HSE06 predicts that AgPO3 (space group No. 12) (at the lattice parameters of AgAsO3) has a computed E_g (direct) of 2.236 eV.

r2SCANh predicts that CsScS2 (space group P63/mmc) has a computed E_g (direct) of 3.596 eV.

HSE06 gives Cd2ZnF6 (space group P-3m1) a computed E_g (direct) of 4.746 eV.

r2SCAN+SOC gives FrCs2I2Br (space group Cm) a computed E_g (direct) of 4.009 eV.

HSE06 predicts that PbTiO3 (space group C2/m) (on the lattice of PbHfO3) has a computed E_g (direct) of 3.711 eV.

r²SCAN gives ordered Sn0.5Ge0.25Si0.25O2 (space group No. 65) a computed E_g (direct) of 2.259 eV.

HSE06 predicts that Hf2N2S (space group No. 164) (under 8 GPa) has a computed E_g (direct) of 3.017 eV.

HISS+SOC predicts that Ti3GeO8 (space group No. 115) (at the lattice parameters of Sn3GeO8) has a computed E_g (direct) of 4.324 eV.